orthorhombic YSc₂In₂N₅ (Imm2), +1% biaxial strain parallel to (001) by MACE-MPA-0 (machine-learned potential) => strain energy 3.119 meV/atom, average in-plane stress (σxx + σyy)/2 (tensile > 0) 3.855 GPa
cubic BN (F4̄3m), -2.4% biaxial strain parallel to (001) by MACE-MPA-0+D3(BJ) (machine-learned potential) => strain energy 14.85 meV/atom, average in-plane stress (σxx + σyy)/2 (tensile > 0) -17.12 GPa
triclinic CuIn₂Se₃Br (P1), uniaxial strain ∥ [100]: +2% by MACE-MPA-0 (machine-learned potential) => strain energy 0.593 meV/atom, stress along the uniaxial loading direction (positive for tension) 0.335 GPa
tetragonal ordered In₀.₅Al₀.₅P (P4̄m2), -1% biaxial strain parallel to (001) by rVV10 => strain energy 1.551 meV/atom, average in-plane stress (σxx + σyy)/2 (tensile > 0) -1.052 GPa
monoclinic ordered Bi₂Se₁.₅Te₁.₅ (Pm), +0.5% biaxial strain parallel to (001) by GFN1-xTB (tight binding) => strain energy 0.365 meV/atom, average in-plane stress (σxx + σyy)/2 (tensile > 0) 0.436 GPa
hexagonal TaNb₅C₆ (P6̄), -2% biaxial strain parallel to (0001) by SevenNet-0 (machine-learned potential) => strain energy 11.62 meV/atom, average in-plane stress (σxx + σyy)/2 (tensile > 0) -7.535 GPa
orthorhombic WPO₅ (Pnma), +1% (001) biaxial strain, out-of-plane dimension fixed by GGA-PBEsol => strain energy 2.781 meV/atom, average in-plane stress (σxx + σyy)/2 (tensile > 0) 3.562 GPa
GeSSe, sheet, strained -2% along both in-plane axes by MACE-MPA-0 (machine-learned potential) => strain energy 9.495 meV/atom, average in-plane stress (tensile positive) -2.283 N/m
B2NP (R3m), +1% biaxial strain in the (0001) plane by LDA => strain energy 2.834 meV/atom, average in-plane stress (σxx + σyy)/2 (tensile > 0) 5.182 GPa
orthorhombic ordered In₀.₂Al₀.₈As₀.₈Sb₀.₂ (Imm2), +2.4% strain along [100], no Poisson relaxation by MACE-MPA-0 (machine-learned potential) => strain energy 4.872 meV/atom, stress along the uniaxial loading direction (positive for tension) 2.471 GPa
trigonal Zn₂AsBr (P3m1), +3% biaxial strain parallel to (112̄0) by PET-MAD-S 1.6 (machine-learned potential) => strain energy 7.221 meV/atom, average in-plane stress (σxx + σyy)/2 (tensile > 0) 1.351 GPa
orthorhombic Al₃PAs₂ (Imm2), uniaxial strain ∥ [010]: +1% by GFN1-xTB (tight binding) => strain energy 0.567 meV/atom, stress along the uniaxial loading direction (positive for tension) 0.834 GPa
trigonal Ga₂AlP₂As (P3m1), uniaxial strain ∥ [11̄00]: -1% by GGA-PBE => strain energy 0.865 meV/atom, stress along the uniaxial loading direction (positive for tension) -1.202 GPa
monoclinic Hf₂TiCrN₄ (P2/m), +0.5% biaxial strain parallel to (100) by PET-OMat-S (machine-learned potential) => strain energy 0.735 meV/atom, average in-plane stress (σxx + σyy)/2 (tensile > 0) 2.218 GPa
MnFePtNi5 (P4/mmm), -1% biaxial strain in the (100) plane by MACE-MPA-0 (machine-learned potential) => strain energy 2.120 meV/atom, average in-plane stress (σxx + σyy)/2 (tensile > 0) -2.897 GPa
orthorhombic TaTi₃Si₃Ge (Pmm2), +1.2% biaxial strain parallel to (001) by MACE-MPA-0 (machine-learned potential) => strain energy 1.571 meV/atom, average in-plane stress (σxx + σyy)/2 (tensile > 0) 1.314 GPa